Crystal & Symmetry & Method & VRH shear modulus G [GPa] & E$_{Hill}$ [GPa] & Stiffness matrix element C11 [GPa] & Stiffness matrix element C12 [GPa] & Stiffness matrix element C13 [GPa] & Stiffness matrix element C33 [GPa] \\
\hline
HgMgSe$_2$ & I$\bar{4}$2d & GGA-PBEsol & 14.38 & 39.30 & 58.83 & 43.10 & 43.91 & 62.15 \\